First-principles data

crystal & space group & system & functional & remark & result \\
\hline
Hf₂PdAl₃ & R3̄m, rhombohedral & cobalt substitutional on palladium, 1/4 substitution & WC & - & density of states within about 0.4 eV of the Fermi level 0.805 states/eV per atom \\
MoReS₂Te₂ & Imm2, orthorhombic & - & vdW-DF2 & - & density of states within about 0.4 eV of the Fermi level 0.403 states/eV per atom \\
HfNbC₂ & P4/mmm, tetragonal & neutral hafnium antisite on the niobium site, 32-atom supercell & r2SCAN & - & density of states within about 0.4 eV of the Fermi level 0.241 states/eV per atom \\
CoAl₆ & I4/mmm, tetragonal & - & LDA & - & density of states within about 0.4 eV of the Fermi level 0.439 states/eV per atom \\
ZrTa₂C₃ & C2/m, monoclinic & - & revPBE & - & density of states within about 0.4 eV of the Fermi level 0.289 states/eV per atom \\
Be₂YNbSi₂ & P3̄m1, trigonal & neutral yttrium vacancy, 24-atom supercell & PBEsol & - & density of states within about 0.4 eV of the Fermi level 0.326 states/eV per atom \\
rock-salt YBi & Fm-3m & - & PBE & - & density of states within about 0.4 eV of the Fermi level 0.156 states/eV per atom; shear modulus (Hill average) 30.61 GPa; Young's modulus (Hill average) 77.34 GPa; elastic constant C11 129.0 GPa; elastic constant C12 17.15 GPa; elastic constant C44 19.96 GPa \\
stannite copper manganese tin sulfide & I4̄2m, tetragonal & nickel substitutional on copper, 1/8 substitution & PBEsol & - & density of states within about 0.4 eV of the Fermi level 0.274 states/eV per atom; spin polarisation near the Fermi level 30.78 %; net spin moment of the cell 17.78 μB; largest spin moment on one atom 3.655 μB \\
potassium hexachlorotungstate(IV) (K₂WCl₆) & Fm3̄m, cubic & - & PBEsol & doubtful & density of states within about 0.4 eV of the Fermi level 0.743 states/eV per atom \\
RhPtO₄ & Cmmm, orthorhombic & bismuth substitutional on platinum, 1/4 substitution & LDA & - & density of states within about 0.4 eV of the Fermi level 0.613 states/eV per atom \\
Zr₃Ag & Pm3̄m, cubic & - & PW91 & - & density of states within about 0.4 eV of the Fermi level 1.267 states/eV per atom \\
A15 Nb₃Pb & - & bismuth substitutional on lead, 1/8 substitution & PBE & doubtful & density of states within about 0.4 eV of the Fermi level 0.996 states/eV per atom \\